First-principles data

According to PET-OMat-S (machine-learned potential), Ru₆ZnSi (P4/mmm) has an energy of formation of 0.04 eV per atom. At the r2SCAN+rVV10 level, MnIr₂Ga (P4/mmm) (remark: doubtful: it includes the strain energy of another functional's geometry) shows an energy of formation of -0.49 eV per atom. According to r2SCAN meta-GGA, NaAgC₂ (P4/mmm) has an energy of formation of 0.30 eV per atom. At the r2SCAN+rVV10 level, CaCo₂SiPb (I4mm) shows an energy of formation of -0.20 eV per atom. At the rev-vdW-DF2 level, ZrSn₃S₆Se₂ (C2/m) shows an energy of formation of -0.66 eV per atom. At the r2SCAN-L level, TiVWSi₆ (Fmm2) (remark: doubtful: it includes the strain energy of another functional's geometry) shows an energy of formation of -0.25 eV per atom. At the DFT (PBEsol) level, MgLuNO (Pmma) shows an energy of formation of -2.17 eV per atom. At the BLYP+D3(BJ) level, Cd₄PbSTe₄ (R3m) (remark: doubtful: it includes the strain energy of another functional's geometry) shows an energy of formation of -0.33 eV per atom.